Simulation summary

| crystal | space group | system | theory | remark | theoretical part of the gap that surface states fill [eV] | theoretical reach of filled surface states into the gap [eV] | theoretical reach of empty surface states into the gap [eV] |
|---|---|---|---|---|---|---|---|
| Sn3WO6 | R-3 | - | a search for surface states (r2SCAN) | a learned potential puts a cut that couldn't be used 0.21 J/m² lower | 0.00 | 0.00 | 0.00 |
| tetragonal Mg$_2$SnGeP$_4$ | I-4, #82 | face: (1 1 0) | a search for surface states (r2SCAN) | - | 0.65 | 0.00 | 0.65 |
| tetragonal BeCdGe$_2$P$_4$ | I-4, #82 | face: (1 1 0) | a search for surface states (r2SCAN) | - | 0.57 | 0.05 | 0.52 |
| BeAl2O4 | Pnma | face: (1 0 0) | a search for surface states (r2SCAN) | - | 2.92 | 0.52 | 2.39 |